Simulation summary

Q: What does vdW-DF-cx give for PbSrPBr in R3m (+1.5% uniaxial strain along [1-100])?
A: The mh* (harmonic average over directions) is 0.734 m_e.

Q: What does DFT-PBEsol give for Ba3SrTa2O9 in P63/m, No. 176 (+0.8% equibiaxial strain in (0001)) (remark: doubtful)?
A: The mh* (harmonic average over directions) is 3.576 m_e.

Q: What does DFT (r2SCAN) give for Cd4Mg3S2Se5 in R3m, No. 160?
A: The mh* (harmonic average over directions) is 0.625 m_e.

Task: estimate the DFT (r2SCAN) result for Cs2PbF2I4 in I4/mmm (remark: doubtful).
Answer: mh* (harmonic average over directions) 0.831 m_e